DFT results

| crystal | symmetry | system | functional | remark | E_form [eV] |
|---|---|---|---|---|---|
| ordered In0.875Al0.125Sb | P1, #1 | neutral Sb-site vacancy (site 3 of 8), 32-atom cell, from the pure elements | optB86b-vdW | doubtful: it includes the strain energy of another functional's geometry | 1.73 |
| Ge8Si5C3 | Cm, #8 | neutral Ge antisite on the C site (site 1 of 3), 48-atom cell, from the pure elements | PET-MAD-S 1.6 (machine-learned potential) | - | -1.55 |